ZrPtSe4 [P2/m] / PBE+D3(BJ) (remark: without LO-TO splitting) / ω_max(Γ): 240 cm⁻¹
Ca3Hf3Al2C2 [P-4m2], +0.5% uniaxial strain along [110] / DFT (PBE) / average lateral strain: -0.095 %